Task: estimate the PET-OMAD-S (machine-learned potential) result for W_{Nb} (site 4 of 4) in C3 Nb4 Ta2 in Cm (site fraction 1/12).
Answer: substitutional energy 0.6 eV